First-principles data

Within r2SCAN, Al substituting for Cr (4-fold site) in cubic Cr23C6 (space group Fm-3m, No. 225) (1 in every 23 substituted) is found to have a lattice constant a of 10.52 Å, a mean distance from the doped site to its 4 nearest neighbours of 2.605 Å and a change in volume per atom of 1.115 %.